Calculated properties

r2SCAN+SOC gives neutral carbon at an interstitial site in La9In3N2 (No. 164) (28-atom supercell, elemental reference states) (remark: doubtful: it includes the strain energy of another functional's geometry) an energy of formation of -1.49 eV.

SevenNet-l3i5 (machine-learned potential) gives a neutral zinc vacancy defect (site 2 of 5) in RhZn15 (No. 149) (Rh-rich limit, 48-atom supercell) an energy of formation of -0.11 eV.

DFT-r2SCAN gives a neutral platinum vacancy defect (site 3 of 7) in Pt7PdGe2Si6 (No. 6) (32-atom supercell, elemental reference states) an energy of formation of 1.36 eV.

PET-OMat-S (machine-learned potential) gives a neutral tantalum vacancy defect (site 2 of 2) in Ta5Nb3C8 (No. 123) (32-atom supercell, elemental reference states) an energy of formation of 3.90 eV.